PtRh2Ni (space group P4/mmm, no. 123)
functional: r2SCAN
field gradient Vzz (Pt): -3.89 ×10²¹ V/m²
field gradient's asymmetry (Pt): 0.00

Sc3FeAu2 (space group P4/mmm)
functional: r2SCAN
field gradient Vzz (Au): -9.64 ×10²¹ V/m²
field gradient's asymmetry (Au): 0.00
quadrupole coupling size (Au): 128 MHz
highest NQR line (Au): 63.8 MHz

IrRhZr (space group P63/mmc, no. 194)
functional: r2SCAN
field gradient Vzz (Ir): -8.53 ×10²¹ V/m²
field gradient's asymmetry (Ir): 0.00
quadrupole coupling size (Ir): 168 MHz
highest NQR line (Ir): 84.2 MHz

MgIrSn3 (space group C2/m)
functional: r2SCAN
field gradient Vzz (Ir): 7.09 ×10²¹ V/m²
field gradient's asymmetry (Ir): 0.54

InAuSe2 (space group P42/m, no. 84)
functional: r2SCAN+rVV10
field gradient Vzz (Au): -52.7 ×10²¹ V/m²
field gradient's asymmetry (Au): 0.11
quadrupole coupling size (Au): 697 MHz
highest NQR line (Au): 349 MHz

IrTi4C2 (space group Cmcm, no. 63)
functional: r2SCAN
field gradient Vzz (Ir): -27.3 ×10²¹ V/m²
field gradient's asymmetry (Ir): 0.17
quadrupole coupling size (Ir): 538 MHz
highest NQR line (Ir): 271 MHz

Ba2Au6GaSi (space group Fm-3m)
functional: r2SCAN
field gradient Vzz (Au): -31.7 ×10²¹ V/m²
field gradient's asymmetry (Au): 0.00
quadrupole coupling size (Au): 419 MHz
highest NQR line (Au): 210 MHz

CaIrSn3 (space group I4mm)
functional: r2SCAN
field gradient Vzz (Ir): -0.18 ×10²¹ V/m²
field gradient's asymmetry (Ir): 0.00